* CH2CH2OH adsorbed on Mo(110) precovered with 1.1 PhMe per nm², cell cross-section 1.75 nm^2: RPBE//rev-vdW-DF2 (remark: the same calculation in rev-vdW-DF2 missed its lab check on clean surfaces) formation energy (against CH4(g), H2O(g) and H2(g)) 2.26 eV
* interstitial Cu near the interface of SiO2 on Si(001) (model 2), 2.7 Å into the Si from interface 1, bonded to 1 O + 6 Si at charge +1, bonded to 1 O + 1 Si at charge -1, Fermi level at the VBM of Si, against fcc Cu: r2SCAN meta-GGA (remark: one site in one model; not checked against measurements) formation energy (charge +1) 1.04 eV, formation energy (charge 0) 1.95 eV
* interstitial oxygen near the interface between amorphous Al2O3 and the underlying amorphous In3GaZn2O8, 2.6 Å into the amorphous In3GaZn2O8 from interface 2, bonded to 1 O + 1 Zn at charge +1, bonded to 1 Ga + 1 In + 1 Zn at charge -2, Fermi level at the VBM of amorphous In3GaZn2O8, against O2 molecules: HISS (remark: one site in one model; not converged with the cell's size; not checked against measurements) formation energy (charge +1) -0.76 eV
* Ni(CH2CHCH) adspecies on the Al termination of Ni2Al3(10-11): r2SCAN+rVV10//rev-vdW-DF2 (remark: the same calculation in rev-vdW-DF2 missed its lab check) formation energy (against Ni(s), CH4(g) and H2(g)) 2.38 eV
* N(CH3)2(ads) on Mo3Si(110) with Si termination and a precoverage of 11.8 Si/nm², cell cross-section 1.35 nm^2: r2SCAN+rVV10//rev-vdW-DF2 (remark: the same calculation in rev-vdW-DF2 missed its lab check on clean surfaces; the surface itself rearranges) formation energy (against CH4(g), NH3(g) and H2(g)) 0.94 eV, change in adsorption energy from the clean surface (positive if weaker) -0.26 eV
* V_O near the interface of amorphous HfO2 deposited on monolayer MoS2, HfO2 (amorphous), 1.6 Å in from interface 2, site with hafnium coordination 3, μ_e at the valence band top of MoS2 (monolayer), energy referred to O2 molecules: r2SCAN+rVV10 (remark: one site in one model; the defect moves or rebonds away from this site; not converged with the cell's size; a lower structure may be missing; not checked against measurements) formation energy (charge +2) -0.28 eV
* SiH2Cl adsorbed on Si-terminated MnP-type RhSi(011) (axes b < a < c) precovered with 4.4 PF3 per nm², cell cross-section 1.58 nm^2: RPBE//rev-vdW-DF2 (remark: the same calculation in rev-vdW-DF2 missed its lab check on clean surfaces) formation energy (against SiH4(g), HCl(g) and H2(g)) 0.11 eV
* CH2CN on Ni/Si-terminated NiSi(111) at an initial Ni adatom coverage of 2.6 × 10¹⁴ cm⁻², cell cross-section 1.16 nm^2: r2SCAN+rVV10//rev-vdW-DF2 (remark: the same calculation in rev-vdW-DF2 missed its lab check on clean surfaces) formation energy (against CH4(g), NH3(g) and H2(g)) 2.75 eV, change in adsorption energy from the clean surface (positive if weaker) 0.56 eV
* CH3CH2O/Pt(111) adsorption system: optB88-vdW//rev-vdW-DF2 (remark: the same calculation in rev-vdW-DF2 missed its lab check) formation energy (against CH4(g), H2O(g) and H2(g)) 1.84 eV
* COOH(ad) on a Rh(211) slab preloaded with 1.7 acac ligands per nm², 1.78 nm² cell, acac: acetylacetonate: r2SCAN+rVV10//rev-vdW-DF2 (remark: the same calculation in rev-vdW-DF2 missed its lab check on clean surfaces; the slab's lower magnetic state isn't used) formation energy (against H2O(g), CH4(g) and H2(g)) 0.74 eV
* nitrogen adatom on CH2CHCHCH2-precovered ruthenium (0001) (2.0 × 10¹⁴ CH2CHCHCH2 per cm²), cell cross-section 1.02 nm^2: r2SCAN+rVV10//rev-vdW-DF2 (remark: the same calculation in rev-vdW-DF2 missed its lab check on clean surfaces) formation energy (against NH3(g) and H2(g)) -0.32 eV, change in adsorption energy from the clean surface (positive if weaker) 0.06 eV
* self-trapped holes (a peroxide at charge +2) in amorphous InGaZnO4 (cooled at 270 K/ps), around an O site at the top of the valence band (atoms within a few Å), original neighbours Zn 1.94 Å, Zn 1.99 Å, Zn 2.00 Å, In 2.22 Å, Fermi energy at the conduction-band minimum, against the pristine film: r2SCAN meta-GGA (remark: a learned potential made the glass; not checked against measurements, and a related check on crystals missed; a single hole may be bound too weakly; one site in one model; includes a lasting rearrangement of the glass) formation energy (charge +1) 1.31 eV